Simulation summary

According to DFT (r2SCAN), PdZnIn4 (space group P4/mmm) has a lattice constant a of 4.556 Å and a lattice constant c of 6.466 Å.
According to DFT-PBEsol, the (11-20) surface of rhombohedral ordered Hg0.4Zn0.6Te (space group R3m, no. 160) (film 8.8 angstroms in thickness) has a calculated band gap of 1.19 eV.
At the PET-OMat-S (machine-learned potential) level, As substituting for Si in trigonal Ti3FeAl3Si2 (space group P31m, no. 157) (substitution level 1/6) shows a substitution energy of 0.05 eV.
At the optB86b-vdW level, the neutral Mg self-interstitial in triclinic MgAuF5 (space group P-1, no. 2) (28-site supercell, all Δμ = 0 relative to the elemental phases) (remark: doubtful: it includes the strain energy of another functional's geometry) shows a formation energy of -5.34 eV.